* Ca4AuAg2In (space group R-3m): HSE12 DOS near EF (about ±0.4 eV) 0.400 states/eV per atom
* Nb5As4 (space group I4/m), point defect Ta_Nb (12-fold site), on 1 of 15 sublattice sites: GGA-PBEsol DOS near EF (about ±0.4 eV) 0.410 states/eV per atom
* Ta2WMo2 (space group Fmm2), neutral point defect Ta_W, 35-atom host supercell: r²SCAN+SOC DOS near EF (about ±0.4 eV) 0.626 states/eV per atom
* Mg3Cd2HgS6 (space group Cm), Cu substituting for Cd (site 2 of 2), 1 in 6: PET-OMat-S+D3(BJ) (machine-learned potential) energy of substitution 1.43 eV
* Y6PAs5 (space group C2/m), point defect Sr_Y (site 1 of 2), on 1 of 18 sublattice sites: GGA-PBEsol DOS near EF (about ±0.4 eV) 0.185 states/eV per atom
* MnWO4 (space group Cmcm), neutral point defect V_Mn, 36-atom host supercell: MS-PBEl (remark: not the ground state) net spin magnetization integrated over the cell 23 Bohr magnetons, maximum site-projected spin moment 4.424 Bohr magnetons
* HfZrCu6 (space group Pmm2), neutral point defect V_Cu (site 4 of 4), 32-atom host supercell: HSE06 hybrid DFT DOS near EF (about ±0.4 eV) 0.413 states/eV per atom
* RhPCl2, Si substituting for P in a sheet, 1 in 9: GGA-PBEsol net spin magnetization integrated over the cell 1 Bohr magnetons, maximum site-projected spin moment 0.175 Bohr magnetons
* TbNiSb2 (space group P4/nmm): PBEsol+DMFT long-time d-shell moment in the paramagnet (maximum over sites) 0.070 Bohr magnetons, maximum equal-time d-shell moment 0.954 Bohr magnetons, m*/m_band 1.177
* Mg2ScPd2 (space group P-3m1), point defect Zn_Mg, on 1 of 12 sublattice sites: r²SCAN+SOC DOS near EF (about ±0.4 eV) 0.524 states/eV per atom
* FeGe2 (space group I4/mcm), point defect Hf_Fe, on 1 of 8 sublattice sites: GGA-PBEsol (remark: doubtful) net spin magnetization integrated over the cell 8.249 Bohr magnetons
* Ruddlesden–Popper Ba3Zr2O7: MACE-MPA-0 (machine-learned potential) cell volume per atom 16.7 Å³ per atom